Calculated properties

[rev-vdW-DF2//r2SCAN+rVV10] mono-F-terminated Si(111), one F per top-layer Si, etch step (*Si)3SiF + FNO(g) → (*Si)2SiF2 + *Si(NO) (FNO breaking the Si-Si back bond), 1.15 nm² surface cell (remark: not checked against measurements): reactant adsorption energy before reaction (negative means binding) = -0.25 eV
[LAK on r2SCAN geometries] low-density a-InGaZnO4 model with ρ = 5.24 g·cm⁻³, O atom (bonded to 1 In, 1 Ga and 1 Zn; to 1 Ga and 2 Zn without the defect; 2.64 Å from the defect) at an O vacancy holding one H (charge +1; as H on metal; the missing O was bonded to 2 In and 2 Zn; nearest metals Zn at 1.7 Å, In at 2.3 Å, Zn at 2.4 Å, In at 2.8 Å and Zn at 4.3 Å) (remark: such values missed their lab check; a learned potential made the glass; includes a lasting rearrangement of the glass): ¹⁷O quadrupole coupling C_Q (eQV_zz/h) = 4.11 MHz
[ωB97M-V without VV10//ωB97X-D3(BJ)] gaseous SiMe2(nPr), name: dimethyl(propyl)silicon (remark: not checked against measurements): mean electronic polarisability at zero frequency = 14.3 Å^3
[DFT (r2SCAN)] α-In2Se3-structured In2S3 single layer, at -4% biaxial strain, in a form with sixfold metals and the middle anion centred (AbCaB), on the polar form's lattice (remark: not checked against measurements): energy measured from that of the polar configuration = -82.89 meV per 5-atom cell